Calculated properties

RbMn2CrO6 (space group No. 12) by r²SCAN (remark: the magnetic order is undecided) => magnetic moment per atom 0.30 μB/atom
Bi2Cd6O9 (space group No. 3) by r²SCAN => mean atomic volume 15.0 Å³ per atom
Y2Bi2Th3O12 (space group No. 139) by HSE06 => calculated smallest direct gap 1.13 eV
spinel magnesium cobaltite by r²SCAN => rigidity modulus 83 GPa, E-modulus 222 GPa
vacancy-ordered double perovskite rubidium hexachloroplumbate(IV) (space group No. 225) by PBE => formation energy from the elements -1.35 eV/atom [experiment: formation enthalpy = -1293 kJ/mol (single crystal, 298 K)]
TmIn2Sn (space group No. 123) by r²SCAN => calculated density 8.78 g/cm^3, formation energy ΔEcp relative to the most competing phases 18 meV atom⁻¹, density of states at the Fermi level 0.42 per eV per atom
Na5Be2B3O9 (space group P1) by a learned potential, which relaxed it where DFT didn't => MLIP equilibrium volume V0 10.20 Å³ per atom, MLIP formation energy of the MLIP-relaxed structure -2.514 eV/atom, energy above the convex hull after relaxation with a machine-learned potential alone 53 meV atom⁻¹
strontium pernitride (SrN2) (space group No. 205) by PBE => magnetic moment per atom 0.00 μB/atom
Nb3S5 (space group No. 8) by PBE => mean atomic volume 19.1 Å³ per atom
RbKBiAs (space group No. 19) by r²SCAN+rVV10 => rigidity modulus 7 GPa, E-modulus 18 GPa
Ca2CeScO5 (space group No. 63) by r²SCAN+U => calculated density 4.67 g/cm^3, formation energy ΔEcp relative to the most competing phases 44 meV atom⁻¹
potassium trichloronickelate(II) (KNiCl3) (space group No. 221) by r²SCAN+U+rVV10 fit to orders => magnon band width W_mag (fit to spin configurations) 140 meV, θCW (fit to energies of magnetic configurations) -649 K, magnon velocity from energy mapping 58.7 km s⁻¹
MgPtO2(OH)2 (space group No. 6) by HSE06+D3 => calculated smallest direct gap 3.99 eV, calculated density 7.20 g/cm^3, formation energy ΔEcp relative to the most competing phases -15 meV atom⁻¹
Sr2LaTaO6 (space group No. 148) by HSE06 => calculated E_gap 5.20 eV
Mn4Ni4SnAs3 (space group I-42m) by r²SCAN => calculated density 7.25 g/cm^3, energy of cohesion 3.97 eV/atom, density of states at the Fermi level 0.34 per eV per atom
Mg2AlSi2N5 (space group No. 1) by r²SCAN => mean atomic volume 10.5 Å³ per atom